DFT results

Task: estimate the rev-vdW-DF2 result for an antiparallel bilayer of CdI2-type ZnBr2 on PtSe2 in AbC CbA stacking (sites lettered from the bottom, anions in capitals, strained to a common lattice) (remark: not checked against measurements).
Answer: electrostatic potential offset between vacuum plateaus (top minus bottom) 106.7 mV

Q: What does DFT-PBEsol give for wurtzite GaN alloyed with Be and Si at 4.17% and 4.17% of the cation sites, respectively (stress-free, one quasi-random Ga44Be2Si2N48 cell) (remark: not checked against measurements)?
A: The a-axis lattice parameter is 3.158 Å and the c-axis length is 5.146 Å.

Task: estimate the LAK ΔSCF on r²SCAN geometries result for a Ga atom (neighbours O at 1.80, 1.80, 1.82 and 1.90 Å; nearest metal Ga at 2.82 Å; 3.75 Å from the defect) at an O vacancy (charge +2; the missing O was bonded to 4 Ga; nearest metals Ga at 2.2 Å, Ga at 2.3 Å, Ga at 3.1 Å, Ga at 3.1 Å and Ga at 3.1 Å) in amorphous In-Ga oxide (In:Ga = 1:5) (remark: not checked against measurements; a learned potential made the glass; includes a lasting rearrangement of the glass; without the cell's charged background, about 0.2 eV higher per unit of positive charge).
Answer: Ga 2p core-level binding energy shift relative to the Ga average in the defect-free film -0.64 eV

Q: What does HSE06-D3(BJ)//r²SCAN+rVV10 with a ωB97M-V cluster correction give for the etch step (*Ge)2(*GeH)GeF + HF(g) + NH3(g) → (*Ge)2GeF2 + *GeH2 + NH3(g) (HF breaking the Ge-Ge dimer bond, with NH3 as the proton's relay) on Ge(100)-2×1 with the dangling bond of every dimer atom saturated by one H (1.28 nm² cell) (remark: r2SCAN+rVV10 missed its lab check on barriers)?
A: The activation energy from the adsorbed state is 0.90 eV, the transition-state energy relative to the separated reactants is -0.14 eV, the backward activation energy Ea,b (adsorbed products as reference) is 0.78 eV and the overall activation energy (maximum energy rise from any state to any later state, desorption included) is 0.90 eV.

Task: estimate the r²SCAN+rVV10 result for the band of the Si-H stretch of SiH bonded to Ge and two Si (one mode per cell) at the reacting site after the step SiHCl3(g) → SiHCl2* + Cl* (at two bonded surface atoms (bare Ge and bare Ge)) on otherwise H-covered Si(110) (1.3 nm² cell) (remark: the product may have lower forms).
Answer: mean length of the bonds involved in the stretch 1.489 Å and k∥ (Cartesian, interatomic, along the bond) 16.4 eV/Å²

Q: What does r²SCAN+rVV10//rev-vdW-DF2 give for the step AlH2* + CuCl* → AlH2Cl* + Cu* on θ-CuAl2(101) terminated by Al/Cu (remark: the same calculation in rev-vdW-DF2 missed its lab check)?
A: The reaction barrier referenced to the separately adsorbed reactants is 0.22 eV.

Task: estimate the transition-state theory on RPBE//r²SCAN+rVV10 result for the reaction O-ZrCl(OH)2* + H2O → O-Zr(OH)3* + HCl (co-reactant's ligand exchange; following O-H* + ZrCl4 → O-ZrCl3* + HCl and then O-ZrCl3* + H2O → O-ZrCl2(OH)* + HCl and then O-ZrCl2(OH)* + H2O → O-ZrCl(OH)2* + HCl; the grafted Zr is bonded to one O and one OH of the surface) on SiO2(101) (α-cristobalite, 4.9 single silanols/nm²) (1.63 nm² cell) (remark: r2SCAN+rVV10 missed its lab check on barriers; the products lie above the transition state; the saddle may be that of another motion).
Answer: log10(r/s⁻¹) per free site from the gas at 1 Torr and 100 °C 0.0, log10(r/s⁻¹) per free site from the gas at 1 Torr and 200 °C 0.6, log10(r/s⁻¹) per free site from the gas at 1 Torr and 300 °C 1.0, log10(r/s⁻¹) per free site from the gas at 1 Torr and 400 °C 1.3, log10(k/s⁻¹) from the adsorbed state at 100 °C 6.7 and log10(k/s⁻¹) from the adsorbed state at 200 °C 7.9

Q: What does DFT-r2SCAN give for the Tc_Zr defect in baddeleyite (zirconia) (net spin 1 μB at charge +2 and 2 μB at charge +1) (remark: such barriers missed their lab check, and real ones can be far lower)?
A: The ΔEb for electron capture, q = +2 (classical, from potential energy curves along the configuration coordinate) is 1.81 eV and the Marcus activation energy for electron capture by the defect in charge state +2 is 2.02 eV.

Q: What does rev-vdW-DF2 give for the reaction Ru(CH2CHCHCH2)(PhEt)* → Ru(PhEt)* + CH2CHCHCH2* on Ru(10-15) precovered with 5.9 O per nm² (1.69 nm² cell, PhEt: ethylbenzene) (remark: this method missed its lab check on clean surfaces' barriers; the layer rearranges into a higher form than its reference, and a lower one may exist; the search may have missed a lower arrangement of the layer)?
A: The intrinsic activation energy of the surface step, from the adsorbed reactant is 0.05 eV and the transition-state level on the energy profile, with the gas-phase reactant as zero is -2.90 eV.

Task: estimate the DD-r²SCAN result for the Ga_Al–F_O complex in alpha-alumina in R-3c (in its lowest form at each charge) (remark: not checked against measurements).
Answer: Ω_rel for q = +1 with EF at the valence-band maximum 4.0 Å3, relaxation volume for q = +1, EF at the CBM 12.1 Å3, sensitivity of the defect formation energy to biaxial tensile strain in the (001) plane, charge state +1, electron chemical potential at the VBM -32 meV/%, rate of change of the formation energy with uniaxial-stress tensile strain along [100], q = +1, Fermi energy at the valence band edge, lowest value over orientations -39 meV/% and upper limit over orientations of the formation energy vs. tensile strain slope, uniaxial stress along [100], charge +1, Fermi energy at the valence band edge 4 meV/%

Q: What does DFT-HSE06 give for the Na_Bi defect in rhombohedral bismuth telluride in R-3m?
A: The minimum Na–Te interatomic distance in charge state -2 is 3.13 Å and the off-centre displacement of the Na atom at charge -2 is 0.02 Å.

Q: What does DFT-PBEsol give for transport of a substitutional Co atom with an accompanying vacancy on the Rh sublattice along the Σ3 (111)[1-10] symmetric tilt grain boundary of CsCl-prototype RhAl (remark: not checked against measurements)?
A: The segregation energy referenced to the identical defect in bulk RhAl (negative values favor segregation) is -0.21 eV.

Task: estimate the DFT-HSE06 result for As_Ga near the HfO2/GaAs(110) interface (4.9 Å into the GaAs from interface 2, the lower (110) face of GaAs against HfO2, at a site bonded to 4 As) (remark: one site in one model; a metastable level; this method missed its lab check).
Answer: ε_vert(-1→-2) − E_VBM(GaAs) 1.26 eV, E_rel (q: -1 → -2, after the vertical transition) 0.34 eV, ε_vert(-2→-1) − E_VBM(GaAs) 0.59 eV, E_rel (q: -2 → -1, after the vertical transition) 0.33 eV and mass-weighted atomic displacement on charge capture or emission, ΔQ (-1/-2) 3.8 amu^½ Å

Task: estimate the PBEsol on r²SCAN geometries result for Y on Si's site in Pd2Si in P-62m (the lowest of the inequivalent sites, rich limits set by the pure elements or spontaneous vacancies, ignoring other compounds) (remark: not checked against measurements).
Answer: heat of solution of bulk yttrium at the Pd-rich limit -1.68 eV and heat of solution of bulk yttrium at the Si-rich limit 0.61 eV

Task: estimate the PBEsol ΔSCF on HSE06 geometries result for a C atom (bonded to 3 Si at 1.84 to 1.85 Å; 2.3 Å from the defect's centre; 2.2 Å into the 4H-SiC from the interface) at a Si vacancy with added 2 H (charge -1; spin moment 1 μB; 2.1 Å into the 4H-SiC from the interface) in a stack of SiO2/4H-SiC(11-20) (remark: atoms' shifts narrowly missed their lab check; one small model of the interface; the mean of any spin-split line; includes a move of the unpaired electrons, which photoemission may not show).
Answer: EB(C 1s, with defect) − EB(C 1s, same atom without defect) -1.62 eV

Task: estimate the rev-vdW-DF2 on r²SCAN+rVV10 geometries result for the reaction As-As + HF → As-F + H-As of one molecule with one As-As bond in As2Se3 (amorphous) (at one 2.57 Å bond picked for a low product, with the attacked As bonded to 2 Se and 1 As, and the leaving As to 2 Se and 1 As at angles of 97° and 98° to the bond) (remark: barely checked against measurements; a learned potential made the glass; other bonds change too; probably about 0.2 eV too low, to judge by coupled cluster on molecules; a higher saddle may lie on the way).
Answer: transition-state energy relative to the gas-phase molecule and pristine glass 1.35 eV and ΔE‡ relative to the molecule's lowest minimum beside the bond 1.59 eV

Q: What does LAK on r²SCAN geometries give for an In atom (with a share of the trapped electrons; neighbours O at 2.20, 2.20, 2.21 and 2.60 Å; nearest metal In at 3.06 Å; 1.67 Å from the defect) at an O vacancy (charge 0; the missing O was bonded to 2 In and 2 Zn; nearest metals In at 1.7 Å, Zn at 1.7 Å, In at 2.4 Å, Zn at 2.7 Å and Zn at 3.1 Å) in amorphous In-Ga-Zn oxide (In:Ga:Zn = 5:1:6) (remark: such values missed their lab check, which had only other elements; a learned potential made the glass)?
A: The ¹¹⁵In NQCC (C_Q) is -272 MHz and the electric field gradient asymmetry parameter is 0.60.

Task: estimate the r²SCAN+rVV10 result for the reaction O-H* + SiH2Cl2 → O-SiH2Cl* + HCl (first ligand exchange) on OH-terminated amorphous InGaZnO4 (6.9 OH nm⁻²) (1.16 nm² cell) (remark: one patch of a glass that a learned potential made).
Answer: vacuum-referenced highest occupied level of the unreacted slab -5.86 eV, slab LUMO energy relative to vacuum before the reaction step -3.99 eV, energy of the slab's highest occupied state with respect to vacuum after reaction and desorption of any gaseous byproduct -5.94 eV and slab LUMO energy relative to vacuum after the reaction step (any gaseous product removed) -4.12 eV

Q: What does RPBE//r²SCAN+rVV10 give for the etch step *GeCl2 + HCl(g) → *GeCl2-Cl + H (on 1 O) (HCl splitting its H-Cl bond; once the site has reacted with 2 HCl) on pristine (110) facet of rutile-phase GeO2 (1.07 nm² cell) (remark: not checked against measurements; sensitive to the slab's thickness)?
A: The initial-state adsorption energy Ead (negative for binding) is 0.05 eV.

Task: estimate the transition-state theory with Eckart tunneling on PW6B95-D3(BJ)//ωB97X-D3(BJ) result for the gas-phase ligand exchange NbH3Cp2 + AlH3 → NbH4Cp + AlH2Cp (remark: not checked against measurements; in ωB97M-V at 300 °C it's limited by the products' separation, so only an upper bound).
Answer: log10 of the high-pressure-limit rate constant (cm³ molecule⁻¹ s⁻¹) at 100 °C -36.8, log10 of the high-pressure-limit rate constant (cm³ molecule⁻¹ s⁻¹) at 200 °C -30.2, log10 of the high-pressure-limit rate constant (cm³ molecule⁻¹ s⁻¹) at 300 °C -25.9 and log10 of the high-pressure-limit rate constant (cm³ molecule⁻¹ s⁻¹) at 400 °C -22.8

Q: What does r²SCAN+rVV10 give for the short-circuited TiB2/wz-Zn0.67Mg0.33O/TiB2 heterostructure (Ti-terminated electrodes, all layers (0001)-oriented) (8 cation planes thick, ordered alloy with zigzag chains of the rarer cation, AlB2-type TiB2 strained to fit the film, single domain, planes counted from the interface that the polarization points away from) (remark: not checked against measurements; the electrode is strained by up to 7.3%; an interface reacted)?
A: The PDOS of cation plane 1 at the Fermi level is 0.055 per eV per cation, the PDOS of cation plane 2 at the Fermi level is 0.034 per eV per cation, the PDOS of cation plane 3 at the Fermi level is 0.010 per eV per cation, the PDOS of cation plane 4 at the Fermi level is 0.0025 per eV per cation, the PDOS of cation plane 5 at the Fermi level is 0.00079 per eV per cation and the PDOS of cation plane 6 at the Fermi level is 0.0044 per eV per cation.

Task: estimate the r²SCAN-D4//ωB97X-D3(BJ) result for the prereaction complex for the ligand exchange NiHCl(g) + SiH4(g) → NiH2(g) + SiH3Cl(g) (triplet) (remark: not checked against measurements).
Answer: ΔH(298 K) relative to separated reactants -50.0 kJ mol⁻¹

Q: What does rev-vdW-DF2 give for In_Zr in ZrSi2(021) (Si-terminated, site depth 4.3 Å) (axes c < a < b) (remark: this method missed its lab check on pure metals)?
A: The substitutional impurity formation energy (μ_In set by gaseous InH3 minus 3/2 H2, μ_Zr by bulk solid Zr) is 2.89 eV.

Q: What does DFT-r2SCAN give for the Sc_Ta defect in ferroelectric lithium tantalate in R3c (remark: this charge state isn't settled)?
A: The on-site magnetic moment of Sc in the +1 charge state, integrated over the PAW sphere is -0.01 μ_B.